DFT results

Within transition-state theory on rev-vdW-DF2//r2SCAN+rVV10, the reaction [C2F3O2]* + MoCl5 → Cl* + [C2F3O2]MoCl4* at a full inhibitor layer of CF3COOH (bound by CF3COOH → C2O2F3* + ½ H2; 5.6 per nm²) on clean TiN (100) facet (10 Pa gas pressure, 1.78 nm² cell) (remark: not checked against measurements; from a constrained structure, not a true saddle; with estimated vibrations) is found to have a log10 of the rate constant from the adsorbed state in s⁻¹ at 400 °C of -21.6.
Within transition-state theory on HSE06-D3(BJ)//r2SCAN+rVV10, the reaction [C2H3O2]* + Hf(NMe2)4 → NMe2* + [C2H3O2]Hf(NMe2)3 (Hf(NMe2)4 = tetrakis(dimethylamido)hafnium) at a full inhibitor layer of acetic acid (bound by AcOH + OH* → C2H3O2* + H2O; 3.4 per nm²), less one molecule per cell, on amorphous SiO2 with 4.1 OH per nm² (1.45 nm² cell, gas at 10 Pa) (remark: not checked against measurements; an unconfirmed saddle; one patch of a glass that a learned potential made; the slab has a lower form; with estimated vibrations) is found to have a log10 of the rate constant from the adsorbed state in s⁻¹ at 250 °C of 8.8.
Within transition-state theory on rev-vdW-DF2//r2SCAN+rVV10, the reaction [C2H2N3]H* + HfCp(NMe2)3 → [C2H2N3]Hf(C5H5)(NMe2)2* + HNMe2 (HfCp(NMe2)3 = (cyclopentadienyl)tris(dimethylamido)hafnium) at a full inhibitor layer of 1,2,4-triazole (bound by triazole → C2H3N3*; 3.8 per nm²) on clean Ru(0001) surface (10 Pa gas pressure, 1.57 nm² cell) (remark: not checked against measurements; with estimated vibrations) is found to have a log10 of the rate constant from the adsorbed state in s⁻¹ at 250 °C of -6.0.
Within transition-state theory on rev-vdW-DF2//r2SCAN+rVV10, the reaction [C6H5N]H* + Ru(EtCp)2 → [C6H5N]Ru(EtCp)* + EtCpH (Ru(EtCp)2 = bis(ethylcyclopentadienyl)ruthenium) at a full inhibitor layer of aniline (bound by aniline → C6H6N* + ½ H2; 3.4 per nm²) on bare WC(0001), ending in W (10 Pa gas pressure, 0.88 nm² cell) (remark: not checked against measurements; crowded by its periodic images; with estimated vibrations) is found to have a log10 of the rate constant from the adsorbed state in s⁻¹ at 250 °C of -3.2.